{"compound": "Pd(IO3)2", "space_group": "Pbca, No. 61", "system": "r2SCAN+rVV10 optimized structure", "method": "G0W0@r²SCAN, plus r²SCAN's shift by spin-orbit coupling", "calculated min. direct gap [eV]": 2.87}
{"compound": "TbInO3", "space_group": "P63cm, No. 185", "method": "r²SCAN0", "remark": "4f levels left out", "calculated min. direct gap [eV]": 4.94}